junction with 4 atomic layers of NaCl-type ZrN(001) sandwiched between bcc Mo(110) electrodes, written from the bottom layer up, lattice-matched with 6:4:6 surface cells, strains up to 2%, close-packed rows misoriented by 11° at the lower interface and 11° at the upper | r2SCAN + Landauer transport (remark: this method missed its lab check on sharp joins of pure metals; an idealized interface) | Sharvin-corrected specific resistance 2.26 fΩ m² | R̄ 72.6 % | Landauer–Büttiker conductance per unit area 0.3206 ×10¹⁵ S/m²
fcc Cu(111) / bcc W(110) junction, layers listed bottom to top, 10:8 commensurate supercell, up to 1.2% strain, close-packed directions misaligned by 6° between successive crystals | LAK + Landauer transport (remark: the same calculation in r2SCAN missed its lab check; an idealized interface) | Sharvin-corrected specific resistance 3.79 fΩ m² | ⟨R⟩ for electrons impinging from the bottom Cu lead 81.8 % | R̄ (incident from top W) 71.6 % | Landauer–Büttiker conductance per unit area 0.2022 ×10¹⁵ S/m²
Σ5 (790)/(11 -3 0)[001] asymmetric tilt grain boundary in bcc W | PBEsol with spin–orbit coupling + Landauer transport (remark: the same calculation in r2SCAN missed its lab check) | Sharvin-corrected specific resistance 1.63 fΩ m² | R̄ (incident from (790) grain) 54.9 % | R̄ (incident from (11 -3 0) grain) 57.5 % | Landauer–Büttiker conductance per unit area 0.3443 ×10¹⁵ S/m²
(22-41)[1-100] symmetric tilt GB in hcp Re | PBEsol + Landauer transport (remark: the same calculation in r2SCAN missed its lab check; a lower structure may exist) | Sharvin-corrected specific resistance 0.895 fΩ m² | R̄ 50.9 % | Landauer–Büttiker conductance per unit area 0.5690 ×10¹⁵ S/m²